Simulation summary

Task: estimate the r2SCAN result for LaCrO₄Br (C2/m).
Answer: average volume per atom 18.6 Å3/atom

Task: estimate the r²SCAN+U result for Li₈CoO₆ (P6₃cm).
Answer: ratio of bulk modulus to shear modulus 1.54, longitudinal acoustic velocity 7.70 km/s, transverse wave speed c_T 4.55 km/s, mean sound speed 5.04 km/s, Debye temp. 714 K and minimum phonon thermal conductivity 2.1 W/(m K)

Task: estimate the r2SCAN result for La₃ZnIn₂ (P4/mmm).
Answer: wavelength of the dip in R(λ) 650 nm and reflectance at the local minimum of the reflection spectrum 57 %

Q: What does r2SCAN give for ScAm2TaO7 (Imma)?
A: The magnetic moment per atom is 1.09 μ_B/atom.